At the PBEsol level, B diffusion along the Σ17 (530)[001] symmetric tilt grain boundary in bcc Mo (remark: the same calculation in r2SCAN missed its lab check) shows an E_seg relative to the most stable bulk Mo site (negative = bound) of -3.19 eV.